[RPBE on rescaled r2SCAN geometries] MoP (molybdenum monophosphide) (P-6m2, no. 187), Cl interstitial, under 1 bar of Cl2, if no compound forms (remark: not checked against measurements): log10 of the solubility in Cl atoms per host atom (100 °C) = -95.4, log10 of the solubility in Cl atoms per host atom (400 °C) = -55.3, log10 of the solubility in Cl atoms per host atom (800 °C) = -36.6
[RPBE on rescaled r2SCAN geometries] Mo3Si (trimolybdenum silicide) (Pm-3n, no. 223), Cl interstitial, under 1 bar each of HCl and H2, if no compound forms (remark: not checked against measurements): log10 of the solubility in Cl atoms per host atom (100 °C) = -119.6, log10 of the solubility in Cl atoms per host atom (400 °C) = -68.5, log10 of the solubility in Cl atoms per host atom (800 °C) = -44.7
[RPBE on rescaled r2SCAN geometries] V (vanadium metal) (Im-3m, no. 229), Cl trapped at a vacancy, vacancies in equilibrium, under 1 bar each of HCl and H2, if no compound forms (remark: not checked against measurements; run without spin, though r2SCAN would give the crystal moments): log10 of the solubility in Cl atoms per host atom (100 °C) = -36.3, log10 of the solubility in Cl atoms per host atom (400 °C) = -21.7, log10 of the solubility in Cl atoms per host atom (800 °C) = -14.9
[RPBE on rescaled r2SCAN geometries] NbC (niobium(IV) carbide) (Fm-3m, no. 225), Cl interstitial, Cl takes a site of C and pushes that atom out, under 1 bar each of HCl and H2, if no compound forms (remark: not checked against measurements; the defect's cell may have distorted, which slightly raises its energy; the small cell strains the interstitial, raising its energy): log10 of the solubility in Cl atoms per host atom (100 °C) = -110.9, log10 of the solubility in Cl atoms per host atom (400 °C) = -63.2, log10 of the solubility in Cl atoms per host atom (800 °C) = -41.0
[r2SCAN] Ti5Si3 (pentatitanium trisilicide) (P6_3/mcm, no. 193), Cl interstitial, under 1 bar each of HCl and H2, if no compound forms (remark: not checked against measurements): log10 of the solubility in Cl atoms per host atom (800 °C) = -2.4